{"formula": "In4IrLa2Pd", "sg": "#38", "xc": "DFT-HSE06", "DOS within ~0.4 eV of EF [states/eV per atom]": 0.483, "G_Hill [GPa]": 30.61, "Young's modulus (Voigt–Reuss–Hill average) [GPa]": 81.76, "highest Γ-point phonon frequency of the simulation cell [cm-1]": 153.6, "alloy formation enthalpy from the Cmcm parent compounds LaIrIn2 and LaPdIn2 [meV per atom]": 7.392, "isotropic Poisson ratio (VRH)": 0.336}